| Formula | Method | Remark | Result |
|---|---|---|---|
| SiHCl* → SiH* + Cl* on the Si-terminated (10-11) surface of hexagonal MoSi2 | harmonic transition-state theory on rev-vdW-DF2 | this method missed its lab check on barriers; the saddle has no imaginary mode on a rigid slab; the surface itself rearranges | base-10 logarithm of the forward reaction rate constant in s⁻¹ at 200 °C 11.1; base-10 logarithm of the forward reaction rate constant in s⁻¹ at 300 °C 11.3; base-10 logarithm of the forward reaction rate constant in s⁻¹ at 400 °C 11.4; log₁₀(k_−1/s⁻¹), reverse step, per site with θ = 1 for each reacting adsorbate, T = 300 °C 7.1 |
| the reaction BCl* → B* + Cl* on Rh(111) | harmonic transition-state theory on optB88-vdW//rev-vdW-DF2 | the same calculation in rev-vdW-DF2 missed its lab check on barriers | base-10 logarithm of the forward reaction rate constant in s⁻¹ at 200 °C 0.8; base-10 logarithm of the forward reaction rate constant in s⁻¹ at 300 °C 2.8; base-10 logarithm of the forward reaction rate constant in s⁻¹ at 400 °C 4.2; log₁₀(k_−1/s⁻¹), reverse step, per site with θ = 1 for each reacting adsorbate, T = 300 °C 6.1 |
| decomposition of surface-bound HCOOH to surface-bound CHOH and oxygen adatom on Ru(0001) | harmonic transition-state theory on rev-vdW-DF2 | this method missed its lab check on barriers | base-10 logarithm of the forward reaction rate constant in s⁻¹ at 200 °C 6.0; base-10 logarithm of the forward reaction rate constant in s⁻¹ at 300 °C 7.1; base-10 logarithm of the forward reaction rate constant in s⁻¹ at 400 °C 7.8; log₁₀(k_−1/s⁻¹), reverse step, per site with θ = 1 for each reacting adsorbate, T = 300 °C 2.5; log10 of the reactive sticking coefficient at 300 °C -2.4 |
| the reaction CH3CH* → CH3C* + H* on Si-terminated Mo3Si(110) | harmonic transition-state theory on rev-vdW-DF2 | this method missed its lab check on barriers | base-10 logarithm of the forward reaction rate constant in s⁻¹ at 200 °C 9.7; base-10 logarithm of the forward reaction rate constant in s⁻¹ at 300 °C 10.3; base-10 logarithm of the forward reaction rate constant in s⁻¹ at 400 °C 10.7; log₁₀(k_−1/s⁻¹), reverse step, per site with θ = 1 for each reacting adsorbate, T = 300 °C 11.4 |
| splitting of chemisorbed AlBr2 into adsorbed AlBr and a bromine adatom on Al-terminated Al3Ta(110) | harmonic transition-state theory on rev-vdW-DF2 | this method missed its lab check on barriers | base-10 logarithm of the forward reaction rate constant in s⁻¹ at 200 °C 5.9; base-10 logarithm of the forward reaction rate constant in s⁻¹ at 300 °C 7.0; base-10 logarithm of the forward reaction rate constant in s⁻¹ at 400 °C 7.8 |
| decomposition of surface-bound HCOO to surface-bound CO2 and hydrogen adatom on Co(0001) | harmonic transition-state theory on optB88-vdW//rev-vdW-DF2 | the same calculation in rev-vdW-DF2 missed its lab check on barriers | base-10 logarithm of the forward reaction rate constant in s⁻¹ at 200 °C 3.9; base-10 logarithm of the forward reaction rate constant in s⁻¹ at 300 °C 5.5; base-10 logarithm of the forward reaction rate constant in s⁻¹ at 400 °C 6.6; log₁₀(k_−1/s⁻¹), reverse step, per site with θ = 1 for each reacting adsorbate, T = 300 °C 5.2 |
| conversion of surface-bound cyclo[C(CHCH3)CHCHCHCHCH] to cyclo[C(CHCH2)CHCHCHCHCH] by O adatoms, with OH* as co-product, on Mo(110) | harmonic transition-state theory on r²SCAN+rVV10//rev-vdW-DF2 | the same calculation in rev-vdW-DF2 missed its lab check on barriers | log10(kf/s⁻¹) at 200 °C, per site at unit coverages 1.7; log10(kf/s⁻¹) at 300 °C, per site at unit coverages 3.7; log10(kf/s⁻¹) at 400 °C, per site at unit coverages 5.1; log₁₀(k_−1/s⁻¹), reverse step, per site with θ = 1 for each reacting adsorbate, T = 300 °C 7.5 |
| H-elimination step cyclo[C(CHCH)CCHCHCH]* → cyclo[C(CCH)CCHCHCH]* + H* on an Ir(211) slab | harmonic transition-state theory on optB88-vdW//rev-vdW-DF2 | the same calculation in rev-vdW-DF2 missed its lab check on barriers | base-10 logarithm of the forward reaction rate constant in s⁻¹ at 200 °C 6.4; base-10 logarithm of the forward reaction rate constant in s⁻¹ at 300 °C 7.7; base-10 logarithm of the forward reaction rate constant in s⁻¹ at 400 °C 8.5; log₁₀(k_−1/s⁻¹), reverse step, per site with θ = 1 for each reacting adsorbate, T = 300 °C 4.3 |